Computed values

A (100)-oriented surface of Mn₂O₈Sn₃ (space group C2/m, #12) (terminated by Mn over 2 O) was studied in r2SCAN+U, where its mean tensile surface stress (τ_11 + τ_22)/2 equals -1.6 N/m. Within r2SCAN, a (103)-oriented surface of Mn₂Si₂Y (space group I4/mmm, #139) (terminated by Mn over Si) is found to have a mean tensile surface stress (τ_11 + τ_22)/2 of -0.6 N/m. A (001)-oriented surface of zinc molybdenum oxide (space group P1̄, #2) (terminated by 3 O over Zn) was studied in r2SCAN, where its mean tensile surface stress (τ_11 + τ_22)/2 equals -0.2 N/m. Within r2SCAN, a (114)-oriented surface of Au₄Ba₃Ga₄ (space group Immm, #71) (terminated by Au over Au and BaGa) is found to have a mean tensile surface stress (τ_11 + τ_22)/2 of 0.3 N/m. Within r2SCAN, a (101)-oriented surface of NdOs₂Si₂ (space group I4/mmm, #139) (terminated by Si over Os) is found to have a mean tensile surface stress (τ_11 + τ_22)/2 of 1.2 N/m. A (110)-oriented surface of AlBa₃O (space group Pm3̄m, #221) (terminated by a half layer of Ba over BaAlO) was studied in r2SCAN+rVV10, where its mean tensile surface stress (τ_11 + τ_22)/2 equals 0.8 N/m. Within r2SCAN, a (001)-oriented surface of LaMnSi (space group P4/nmm, #129) (terminated by La over Si) is found to have a mean tensile surface stress (τ_11 + τ_22)/2 of 1.4 N/m. Within r2SCAN, the (001) surface of NbNi4P16 (space group C2/c) (ending in P over P and NiP) is found to have a mean tensile surface stress (τ_11 + τ_22)/2 of 1.4 N/m.